Simulation summary

* O vacancy near the interface of monoclinic HfO2 with its (001) face on amorphous SiO2, at a depth of 0.6 Å in amorphous SiO2 from interface 1, with 1 Hf and 1 Si nearest neighbors: HSE06 hybrid DFT (remark: one site in one model; this method missed its lab check) Fermi contact coupling of 177Hf at the atom carrying the most spin, charge state -1 -43.5 MHz